Relaxed structures from a DFT study of interstitial F at the perfect screw dislocation in SiC (F-43m)

They can include metastable forms and reference structures, such as a clean host or a free molecule. Learned potentials proposed many of the starting structures, and made any amorphous part.

The defect in the dipole's cell (C288FSi288, net moment 0.8 μB), relaxed in r2SCAN:
577
Lattice="16.3671 -15.1168 1.5399 15.8743 15.1168 -1.5401 0 0 12.3218" pbc="T T T"
Si 23.152 7.873 -0.749
C 10.641 7.187 -0.565
C 21.358 7.277 -0.593
Si 10.642 5.303 -0.516
Si 12.422 7.829 -0.462
Si 19.549 10.426 -0.461
C 14.232 4.709 -0.382
C 19.576 4.764 -0.439
Si 16.005 5.359 -0.378
C 15.998 7.246 -0.411
Si 17.776 7.894 -0.441
C 12.42 9.714 -0.433
C 17.769 9.781 -0.399
Si 14.194 10.365 -0.365
Si 14.258 2.822 -0.272
C 14.175 12.251 -0.254
Si 15.938 12.91 -0.223
Si 31.349 0.307 0.016
Si 23.098 0.41 0.001
C 15.883 14.796 -0.028
C 10.923 -0.393 0.051
Si 4.423 0.368 0.069
C 19.769 -2.813 0.317
Si 10.878 -2.281 0.299
C 4.373 2.248 0.3
Si 27.692 2.784 0.322
Si 21.54 -2.164 0.378
C 25.908 2.116 0.412
C 9.129 -2.99 0.526
Si 6.147 2.867 0.506
Si 9.095 -4.817 0.602
C 6.142 4.753 0.586
C 23.403 -5.35 0.674
Si 24.063 5.349 0.692
C 24.064 7.233 0.737
C 7.284 -5.362 0.841
Si 7.937 5.337 0.819
C 7.943 7.226 0.776
Si 25.193 -4.759 0.917
C 22.259 4.783 0.914
Si 9.738 7.822 0.932
C 25.18 -2.842 0.995
Si 22.251 2.925 0.99
Si 20.46 7.91 0.985
C 20.459 9.799 1.033
Si 5.422 -2.137 1.145
C 8.27 -0.462 1.123
C 9.804 2.144 1.077
C 11.55 4.684 1.069
Si 13.329 5.326 1.134
Si 18.678 5.388 1.109
C 13.32 7.214 1.096
C 18.677 7.274 1.082
Si 15.099 7.861 1.131
Si 11.52 10.338 1.093
C 3.649 -2.8 1.202
Si 26.967 -2.259 1.213
C 20.488 2.253 1.211
Si 11.574 2.795 1.18
C 16.905 4.739 1.172
C 15.089 9.748 1.168
Si 16.865 10.398 1.168
C 15.16 2.195 1.307
Si 16.922 2.852 1.281
C 16.837 12.284 1.283
C 26.878 -0.38 1.453
C 18.751 -0.292 1.541
Si 1.754 0.339 1.55
Si 9.948 0.265 1.464
Si 15.221 0.308 1.514
Si 28.673 0.279 1.541
Si 20.482 0.364 1.456
C 13.472 -0.351 1.56
C 5.317 -0.256 1.577
C 15.412 -12.922 1.747
Si 17.178 -12.266 1.772
C 17.083 -2.834 1.773
Si 13.519 -2.236 1.751
Si 18.847 -2.178 1.789
C 28.606 2.162 1.806
Si 3.475 2.875 1.843
C 17.155 -10.38 1.88
Si 13.577 -9.793 1.916
Si 18.931 -9.735 1.943
Si 15.347 -7.257 1.921
C 15.336 -5.371 1.886
Si 17.111 -4.721 1.886
C 11.756 -2.889 1.855
C 11.793 -10.441 1.98
C 13.567 -7.906 1.956
C 18.926 -7.847 1.971
C 20.707 -5.32 2.021
Si 11.765 -4.772 1.96
Si 8.183 -2.25 2.011
Si 9.985 -7.285 2.121
Si 20.708 -7.211 2.068
C 9.986 -5.407 2.122
C 22.509 -2.797 2.054
Si 6.998 0.444 2.108
C 7.053 2.308 2.099
Si 24.982 2.812 2.09
Si 22.497 -4.702 2.151
C 24.981 4.699 2.159
Si 23.154 7.883 2.331
Si 6.378 -4.695 2.444
C 8.857 4.697 2.432
C 26.108 -5.416 2.473
C 6.386 -2.794 2.54
Si 23.123 0.447 2.45
C 23.175 2.312 2.485
Si 8.859 2.804 2.497
Si 21.356 5.402 2.494
C 10.636 7.205 2.518
C 21.361 7.28 2.49
Si 24.31 -2.268 2.562
C 19.578 4.766 2.639
Si 10.644 5.314 2.565
Si 12.42 7.836 2.619
Si 17.775 7.891 2.64
C 12.412 9.723 2.649
Si 19.548 10.42 2.62
C 27.879 -2.893 2.738
Si 19.583 2.885 2.744
C 14.229 4.704 2.699
Si 16.004 5.357 2.703
C 15.997 7.243 2.67
C 17.768 9.777 2.681
Si 14.189 10.369 2.717
Si 2.729 -2.177 2.808
Si 29.644 -2.238 2.842
C 12.479 2.16 2.783
C 17.824 2.228 2.84
Si 14.251 2.816 2.81
C 14.164 12.256 2.829
Si 15.931 12.912 2.861
C 29.599 -0.351 3.033
C 21.448 -0.253 3.027
Si 12.533 0.279 3.049
Si 17.864 0.343 3.042
C 10.732 -0.376 3.136
C 2.63 -0.293 3.058
C 16.125 -0.321 3.082
Si 26.094 0.267 3.101
Si 31.351 0.308 3.08
Si 4.366 0.359 3.143
C 15.867 14.798 3.058
C 18.077 -12.891 3.291
Si 14.506 -12.299 3.321
C 14.421 -2.866 3.307
Si 16.181 -2.206 3.277
C 14.479 -10.412 3.432
Si 16.256 -9.761 3.429
Si 14.44 -4.75 3.418
C 19.772 -2.8 3.393
Si 10.835 -2.252 3.379
Si 21.541 -2.143 3.449
C 24.421 -0.478 3.392
C 4.371 2.25 3.381
Si 27.705 2.799 3.408
C 19.828 -10.358 3.491
C 16.246 -7.874 3.463
Si 12.671 -7.283 3.513
Si 18.025 -7.227 3.494
C 12.667 -5.4 3.486
C 18.017 -5.338 3.453
Si 19.796 -4.694 3.515
C 25.931 2.143 3.506
Si 10.895 -9.803 3.566
Si 21.608 -9.728 3.631
C 10.891 -7.924 3.615
C 21.607 -7.846 3.641
C 9.047 -2.819 3.602
Si 6.136 2.922 3.597
Si 9.065 -4.741 3.679
C 6.138 4.783 3.674
Si 23.399 -7.251 3.801
C 23.405 -5.365 3.753
Si 24.06 5.347 3.767
C 24.063 7.232 3.813
C 7.279 -5.344 3.922
Si 7.941 5.345 3.901
C 7.943 7.233 3.859
Si 25.216 -4.825 3.99
C 22.26 4.767 3.998
Si 9.736 7.828 4.03
C 25.249 -2.996 4.06
Si 22.253 2.897 4.053
C 11.545 4.675 4.149
Si 20.458 7.905 4.067
C 20.453 9.79 4.117
Si 5.423 -2.158 4.224
C 9.784 2.117 4.179
Si 13.327 5.322 4.214
Si 18.679 5.386 4.189
C 13.319 7.212 4.175
C 18.675 7.27 4.163
Si 15.099 7.86 4.21
C 15.09 9.748 4.246
Si 11.516 10.339 4.186
Si 16.867 10.399 4.247
C 3.649 -2.81 4.281
Si 27.001 -2.287 4.29
C 20.486 2.26 4.287
Si 11.565 2.78 4.268
C 16.905 4.738 4.252
C 15.161 2.195 4.384
Si 16.924 2.852 4.359
C 16.84 12.286 4.361
C 27.046 -0.396 4.532
Si 20.512 0.381 4.508
C 13.472 -0.354 4.609
C 5.259 -0.291 4.635
C 18.775 -0.287 4.615
Si 1.75 0.339 4.642
Si 15.221 0.307 4.577
Si 28.744 0.278 4.625
Si 6.98 0.417 4.624
Si 9.902 0.24 4.723
C 15.412 -12.923 4.825
Si 13.516 -2.239 4.82
Si 17.179 -12.268 4.851
C 11.752 -2.895 4.912
C 17.09 -2.83 4.856
Si 18.854 -2.173 4.869
C 28.621 2.162 4.886
Si 3.474 2.874 4.926
C 17.155 -10.381 4.96
Si 13.581 -9.788 4.998
Si 18.931 -9.736 5.023
C 13.57 -7.902 5.038
Si 15.349 -7.254 5.003
C 15.339 -5.368 4.969
Si 11.764 -4.776 5.028
Si 17.114 -4.718 4.968
C 24.375 -0.475 5.011
C 11.8 -10.432 5.063
C 18.924 -7.85 5.051
Si 20.706 -7.217 5.147
C 20.7 -5.329 5.099
C 22.486 -2.824 5.114
Si 9.984 -7.286 5.182
C 9.983 -5.408 5.171
Si 22.487 -4.717 5.224
C 7.042 2.24 5.158
Si 24.976 2.809 5.154
C 24.969 4.695 5.238
Si 8.175 -2.301 5.269
Si 23.152 7.871 5.412
Si 6.367 -4.71 5.533
Si 24.29 -2.305 5.463
C 8.848 4.69 5.51
C 26.102 -5.406 5.583
C 6.367 -2.822 5.643
C 8.263 -0.472 5.609
C 23.158 2.255 5.555
Si 8.839 2.796 5.575
Si 10.642 5.305 5.645
Si 21.356 5.395 5.571
C 10.64 7.19 5.596
C 21.36 7.272 5.57
C 19.578 4.763 5.72
Si 12.422 7.831 5.699
Si 17.776 7.893 5.72
C 12.418 9.717 5.728
Si 19.55 10.425 5.701
C 27.868 -2.893 5.843
Si 23.034 0.446 5.773
Si 19.582 2.884 5.823
C 14.233 4.709 5.779
Si 16.006 5.359 5.783
C 15.999 7.245 5.75
C 17.769 9.78 5.762
Si 14.193 10.366 5.796
Si 2.734 -2.171 5.887
Si 29.635 -2.24 5.936
C 12.497 2.164 5.864
C 17.824 2.227 5.92
Si 14.259 2.823 5.89
C 14.172 12.251 5.907
Si 15.936 12.91 5.938
Si 26.036 0.252 6.006
C 29.588 -0.353 6.148
C 2.66 -0.287 6.142
C 21.399 -0.273 6.121
Si 12.617 0.279 6.127
Si 17.869 0.343 6.119
C 15.88 14.796 6.133
C 10.923 -0.393 6.212
C 16.117 -0.319 6.16
Si 31.342 0.306 6.18
Si 4.423 0.368 6.231
C 18.074 -12.891 6.373
Si 14.512 -12.295 6.402
C 14.413 -2.861 6.387
Si 16.178 -2.205 6.357
C 14.483 -10.409 6.512
Si 16.258 -9.76 6.509
C 16.248 -7.873 6.543
C 18.018 -5.339 6.534
Si 14.436 -4.747 6.498
C 19.777 -2.807 6.477
Si 10.878 -2.281 6.46
Si 21.548 -2.165 6.536
C 4.373 2.248 6.461
Si 27.69 2.784 6.479
C 19.828 -10.356 6.573
Si 10.889 -9.8 6.645
Si 12.667 -7.279 6.594
Si 18.026 -7.227 6.574
C 12.659 -5.394 6.566
Si 19.797 -4.699 6.596
C 25.9 2.121 6.561
Si 21.607 -9.72 6.722
C 10.881 -7.912 6.696
C 21.608 -7.837 6.726
C 9.129 -2.99 6.687
Si 6.147 2.867 6.667
C 6.143 4.755 6.747
C 23.399 -5.343 6.835
Si 9.095 -4.818 6.763
Si 23.402 -7.239 6.884
Si 24.064 5.343 6.851
C 7.942 7.229 6.936
C 24.064 7.228 6.897
C 7.284 -5.364 7.002
Si 7.937 5.338 6.979
Si 25.183 -4.74 7.073
C 22.264 4.764 7.076
Si 9.736 7.829 7.091
Si 20.462 7.907 7.146
C 25.155 -2.802 7.152
C 9.804 2.144 7.237
Si 22.24 2.904 7.153
C 11.55 4.685 7.229
C 18.678 7.272 7.244
C 20.46 9.797 7.195
Si 5.422 -2.137 7.306
C 8.27 -0.462 7.285
Si 11.575 2.795 7.34
C 16.906 4.738 7.333
Si 13.33 5.327 7.294
Si 18.68 5.386 7.27
C 13.321 7.214 7.256
Si 15.099 7.861 7.291
C 15.089 9.748 7.328
Si 11.518 10.345 7.252
Si 16.865 10.398 7.329
C 3.65 -2.8 7.363
Si 26.951 -2.248 7.374
F 23.697 0.026 7.387
C 20.483 2.257 7.373
Si 16.925 2.851 7.442
C 16.837 12.284 7.443
C 15.162 2.195 7.467
C 26.833 -0.37 7.617
Si 9.948 0.265 7.625
Si 20.499 0.382 7.616
C 13.474 -0.351 7.721
C 5.318 -0.256 7.738
C 18.772 -0.29 7.702
Si 1.753 0.339 7.71
Si 15.225 0.308 7.675
Si 28.651 0.281 7.706
C 15.409 -12.923 7.909
Si 17.177 -12.267 7.934
C 17.089 -2.832 7.934
Si 13.52 -2.236 7.912
C 17.154 -10.38 8.041
C 15.338 -5.37 8.047
Si 17.113 -4.72 8.047
C 11.756 -2.889 8.016
Si 18.853 -2.176 7.952
C 28.598 2.163 7.967
Si 3.475 2.874 8.004
C 11.791 -10.442 8.139
Si 13.577 -9.793 8.076
Si 18.931 -9.734 8.104
C 13.567 -7.906 8.116
C 18.926 -7.846 8.132
Si 15.347 -7.257 8.082
Si 11.765 -4.773 8.121
Si 20.708 -7.21 8.23
C 20.706 -5.318 8.184
C 22.502 -2.789 8.227
Si 8.182 -2.25 8.172
Si 9.985 -7.287 8.281
C 9.985 -5.409 8.283
Si 22.496 -4.7 8.315
Si 6.998 0.444 8.269
C 7.053 2.308 8.26
Si 24.986 2.804 8.253
C 24.977 4.69 8.321
Si 23.155 7.879 8.492
C 26.104 -5.404 8.629
Si 6.378 -4.696 8.605
C 8.857 4.697 8.592
C 6.386 -2.795 8.701
C 23.162 2.284 8.654
Si 8.859 2.804 8.658
Si 10.644 5.315 8.724
Si 21.358 5.393 8.657
C 10.636 7.206 8.676
C 21.363 7.273 8.65
Si 24.296 -2.265 8.766
C 19.579 4.763 8.802
C 15.997 7.242 8.83
Si 12.42 7.837 8.778
Si 17.775 7.891 8.801
C 12.412 9.724 8.806
C 17.768 9.776 8.842
Si 19.548 10.42 8.78
C 27.873 -2.885 8.897
C 12.479 2.16 8.943
Si 19.582 2.884 8.914
C 14.229 4.704 8.86
Si 16.004 5.356 8.864
Si 14.189 10.37 8.876
Si 2.729 -2.177 8.968
Si 29.64 -2.235 9.002
Si 23.068 0.496 9.002
C 17.825 2.227 9.002
Si 14.252 2.816 8.971
C 14.165 12.257 8.987
Si 15.932 12.912 9.02
C 2.631 -0.293 9.218
C 16.129 -0.321 9.241
C 21.423 -0.258 9.217
C 29.592 -0.349 9.193
Si 12.534 0.279 9.209
Si 17.872 0.342 9.205
Si 31.347 0.308 9.24
C 15.868 14.798 9.216
C 10.732 -0.376 9.297
Si 26.071 0.273 9.31
Si 4.366 0.359 9.303
Si 16.183 -2.206 9.438
C 18.076 -12.891 9.452
Si 14.502 -12.3 9.482
C 14.422 -2.866 9.468
Si 10.835 -2.252 9.54
C 4.371 2.25 9.542
C 14.477 -10.412 9.593
Si 16.255 -9.762 9.59
C 16.246 -7.874 9.624
C 12.667 -5.401 9.646
C 18.017 -5.339 9.615
Si 14.44 -4.75 9.579
C 19.77 -2.801 9.56
Si 21.539 -2.156 9.636
Si 27.703 2.799 9.572
C 19.828 -10.358 9.652
Si 10.894 -9.807 9.727
Si 12.67 -7.284 9.674
Si 18.025 -7.228 9.655
Si 19.795 -4.696 9.679
C 25.926 2.147 9.675
Si 21.608 -9.728 9.792
C 10.889 -7.927 9.776
C 21.607 -7.846 9.802
Si 9.065 -4.743 9.84
C 9.046 -2.82 9.763
C 24.394 -0.45 9.762
Si 6.136 2.922 9.758
C 6.138 4.782 9.835
C 23.406 -5.364 9.916
Si 24.061 5.342 9.933
Si 23.4 -7.25 9.962
C 7.944 7.231 10.019
C 24.062 7.228 9.974
C 7.279 -5.347 10.083
Si 7.941 5.343 10.062
Si 25.218 -4.824 10.153
C 25.251 -2.991 10.238
C 22.262 4.761 10.165
Si 9.738 7.825 10.19
Si 20.457 7.905 10.226
C 9.784 2.117 10.34
Si 22.245 2.894 10.262
C 11.544 4.675 10.309
C 13.319 7.212 10.334
C 18.675 7.27 10.324
C 20.453 9.789 10.276
Si 11.52 10.337 10.346
C 3.649 -2.811 10.441
Si 5.423 -2.159 10.384
Si 11.564 2.78 10.427
C 16.905 4.738 10.413
Si 13.326 5.322 10.374
Si 18.678 5.386 10.351
Si 15.098 7.861 10.37
C 15.09 9.748 10.406
Si 16.866 10.399 10.407
Si 27.005 -2.281 10.458
C 15.161 2.194 10.545
C 20.482 2.253 10.459
Si 16.923 2.851 10.521
C 16.84 12.287 10.521
C 27.049 -0.392 10.709
Si 15.22 0.306 10.736
Si 20.511 0.373 10.718
C 13.472 -0.354 10.768
C 5.259 -0.292 10.795
C 18.768 -0.288 10.781
Si 1.751 0.339 10.801
Si 28.745 0.28 10.789
Si 6.98 0.416 10.785
Si 9.902 0.24 10.883
C 15.409 -12.923 10.985
Si 17.177 -12.268 11.012
C 17.086 -2.832 11.017
Si 13.515 -2.24 10.98
Si 18.849 -2.174 11.036
C 28.621 2.164 11.048
C 17.154 -10.382 11.12
C 15.338 -5.369 11.13
Si 17.112 -4.719 11.13
C 11.752 -2.896 11.073
Si 3.474 2.874 11.087
C 11.798 -10.432 11.226
Si 13.579 -9.788 11.16
Si 18.93 -9.737 11.184
C 13.569 -7.903 11.199
C 18.924 -7.851 11.212
Si 15.347 -7.255 11.164
Si 11.763 -4.777 11.189
Si 9.983 -7.288 11.344
Si 20.706 -7.218 11.309
C 9.982 -5.41 11.332
C 20.701 -5.331 11.261
C 22.491 -2.827 11.284
C 7.042 2.239 11.318
Si 24.963 2.803 11.34
Si 22.488 -4.719 11.388
Si 8.175 -2.302 11.43
C 24.411 -0.491 11.381
C 24.969 4.693 11.405
C 26.106 -5.412 11.742
Si 6.367 -4.71 11.693
Si 24.303 -2.323 11.673
C 23.162 2.229 11.744
Si 8.839 2.795 11.736
C 8.848 4.689 11.671
Si 21.352 5.402 11.734
C 6.367 -2.823 11.803
C 8.263 -0.472 11.77
C 27.877 -2.896 12.002
Si 2.734 -2.17 12.047
C 12.496 2.164 12.025
Si 19.58 2.883 11.993
Si 29.642 -2.24 12.095
C 17.82 2.227 12.083
Si 26.044 0.24 12.21
C 29.6 -0.354 12.304
C 2.66 -0.286 12.302
C 16.109 -0.32 12.321
C 21.376 -0.295 12.288
Si 12.617 0.279 12.287
Si 17.86 0.342 12.281
C 18.074 -12.891 12.533
C 14.41 -2.862 12.548
Si 16.174 -2.206 12.517
Si 14.512 -12.294 12.563
C 14.482 -10.409 12.673
C 19.828 -10.357 12.733
Si 16.257 -9.76 12.67
C 16.247 -7.875 12.704
Si 18.025 -7.229 12.735
C 12.658 -5.394 12.727
C 18.016 -5.342 12.695
Si 14.434 -4.748 12.659
Si 10.888 -9.802 12.809
Si 12.666 -7.28 12.756
Si 19.794 -4.701 12.758
Si 21.607 -9.722 12.883
C 10.881 -7.913 12.857
C 21.608 -7.84 12.887
Si 23.402 -7.244 13.045
